Calculated properties

r2SCAN meta-GGA gives CsPb (space group I4<sub>1</sub>/acd, No. 142) an average Bader volume per Cs atom of 45.1 Å^3 and an average Bader volume per Pb atom of 52.3 Å^3.